Simulation summary

With r2SCAN+rVV10, we obtain for N₂H₄ on clean InP(110) (non-dissociative adsorption, θ = 0.68 nm⁻²) a net Bader charge of the adsorbate of 0.07 e and an adsorption-induced vacuum level shift of -0.30 eV.

Calculations on a Ga atom (bonded to 4 O at 1.82 to 1.95 Å) in amorphous Ga-Zn mixed oxide with a molar Ga-to-Zn ratio of 5:1 (quenched structure 3, no defects) with LAK on r2SCAN geometries (remark: such values missed their lab check; a learned potential made the glass) yield a nuclear quadrupole coupling constant C_Q of ⁷¹Ga of 24.4 MHz.

Calculations on an O vacancy near the interface of monoclinic HfO₂(001) on amorphous SiO₂ (0.8 Å into the monoclinic HfO2 from interface 2, total charge 0, reaction: among the atoms of the O vacancy + H2, a step that forms Hf-H) with HISS (remark: one path at one site in one model; the start was held apart, and is no minimum; not checked against measurements) yield an initial-state energy relative to the isolated neutral site and gas-phase H₂ of -0.50 eV.

Calculations on SiHCl₃ on fluorinated rutile TiO₂(110) (5.2 terminal F and 5.2 bridging F per nm²) (non-dissociative adsorption, θ = 0.87 nm⁻²) with rev-vdW-DF2//r2SCAN+rVV10 (remark: not checked against measurements; depends on the slab's thickness; the surface is metastable, as it has a lower form; at best metastable, as a reacted form is lower in r2SCAN+rVV10) yield an Ead (negative values indicate attraction to the surface) of -0.29 eV.

With rev-vdW-DF2, we obtain for the band of the O-H stretch of weakly hydrogen-bonded OH bonded to Si (the lower in wavenumber of 2 such; one mode per cell) at the reacting site before the step In-O-H* + HfCl4 → In-O-HfCl3* + HCl (earlier: InMe3 binds at O-H and loses Me as CH4, then H2O replaces the grafted group's Me with OH, releasing CH4 (twice)) on hydroxylated (101) face of α-cristobalite SiO₂ with 4.9 OH nm⁻² present as single silanols (1.6 nm² surface cell) a mean length of the bonds involved in the stretch of 0.980 Å.

Calculations on gaseous TeCl2 (name: tellurium dichloride) with binary-encounter-Bethe (BEB) theory on G0W0 levels//ωB97X-D3(BJ) (remark: not checked against measurements) yield a σ_ion (total, electron impact, 70 eV) of 12.1 Å², a σ_ion (total, electron impact, 100 eV) of 11.3 Å², a σ_ion (total, electron impact, 200 eV) of 8.39 Å², a σ_ion (total, electron impact, 500 eV) of 4.68 Å² and a σ_ion (total, electron impact, 1000 eV) of 2.77 Å².

Calculations on Pd on Sn's site in rutile SnO2 (space group P42/mnm) (charge -1, spin 1/2, about C2h symmetry, nucleus: Pd with 6 O at 2.03 to 2.19 Å, part of the defect and with the most spin) with r2SCAN on HSE06 geometries (remark: transition-metal guests' couplings missed their lab check; the orbital term is left out, and may be large) yield an anisotropic hyperfine parameter b for ¹⁰⁵Pd (A∥ = a + 2b) of -36.3 MHz.

With rev-vdW-DF2//r2SCAN+rVV10, we obtain for a neutral N atom on C's site in clean diamond(001)-2×1 (1.01 nm² cell) (remark: r2SCAN+rVV10 missed its lab check; a carrier lies partly on the slab's underside; includes a rearrangement of the surface; its electronic state is in doubt; the reference's carrier lies at the surface, so it depends on that one's depth) a segregation energy from layer 9 to the surface layer, negative if favorable of -3.36 eV, an E(layer 2) − E(layer 9) of -1.15 eV, a segregation energy from layer 9 to layer 3 (between dimer rows), negative if favorable of -0.50 eV, a segregation energy from the ninth to the fourth atomic layer (between the dimer rows), negative if favourable of -0.51 eV, a segregation energy from the ninth to the fourth atomic layer (under a dimer row), negative if favourable of -0.97 eV and a segregation energy from the ninth to the sixth atomic layer, negative if favourable of -0.32 eV.

With r2SCAN ΔSCF on r2SCAN+rVV10 geometries, we obtain for a C atom (in C7H9Ru; bonded to H, 2 C and Ru; one of 4 alike) of the adsorbed product of the step Ru(EtCp)2 → Ru(EtCp)* + EtCp* on Ir(111), with a quarter layer of O in fcc hollows (2×2) (coverage 0.98 per nm²) (remark: not checked against measurements; the product may have lower forms) a core-level C 1s binding-energy shift (relative to C bonded to H, 2 C and Ru in gaseous Ru(EtCp)2, the lower in binding energy of 2 such, after adding the adsorbate-free surface's work function) of 0.29 eV, an initial-state part of the C 1s shift (relative to C bonded to H, 2 C and Ru in gaseous Ru(EtCp)2, the lower in binding energy of 2 such, after adding the adsorbate-free surface's work function) of 2.30 eV and a final-state (screening) part of the C 1s shift (relative to C bonded to H, 2 C and Ru in gaseous Ru(EtCp)2, the lower in binding energy of 2 such, after adding the adsorbate-free surface's work function) of -2.01 eV.

With rev-vdW-DF2, we obtain for the reaction SiH2Cl2* → SiH2Cl* + Cl* on Si-terminated CoSi2(111) precovered with 1.8 PF3 per nm² (1.12 nm² cell) (remark: this method missed its lab check on clean surfaces' barriers; it binds differently on the clean surface) a transition-state energy relative to that on the clean surface, both referenced to the gas phase of -0.16 eV.

Calculations on an isolated Mo adatom on Ag(111) under 1.5% biaxial compressive strain with DFT (PBEsol) (remark: not checked against measurements) yield a minimum activation energy for surface diffusion by hopping of 0.033 eV.

With DD-r2SCAN + one-dimensional multiphonon theory with HSE06 coupling, we obtain for interstitial Si neighboring a substitutional Sb dopant in c-silicon (μ_tot(q = +1) = 0 μB, μ_tot(q = 0) = 1 μB, q = +1 in a metastable atomic configuration) (remark: it has rearranged away from the named sites; other routes probably dominate; such values missed their lab check badly, and real capture can be far faster) a direct MPE hole capture cross section at 300 K (initial charge 0) of 4.5e-18 cm².